Computed values

Q: What does rev-vdW-DF2 give for Pb substituting for In in Ag3In (space group P63/mmc) (1 in 6)?
A: The density of states within about 0.4 eV of the Fermi level is 0.319 states/eV per atom.